Calculated properties

* (001) Sr3In4Pb surface in #63, top layer a half layer of SrPb, then Sr: r2SCAN tensile surface stress averaged over directions 0.9 N/m
* EuRh2P2 in I4/mmm, (101) surface, ending in half a plane of Eu over Rh: r2SCAN outer atoms move out from slab middle (Eu) 0.03 Å